Compound & Space group & Method & Remark & Frequency of the lowest Γ-point optical mode (negative values denote imaginary frequencies) [cm-1] \\
\hline
Pt$_{2}$Pd$_{5}$ & C2/m & PET-OMAD-S (machine-learned potential) & - & 90.68 \\
GdVO$_{3}$ & Pnma & DFT (PBEsol) & not the ground state & 78.88 \\
LaTiAlGe$_{2}$ & I-4m2 & PET-OMat-S (machine-learned potential) & - & 112.9 \\
YTaGe & P4/nmm & DFT (PBEsol) & - & 112.5 \\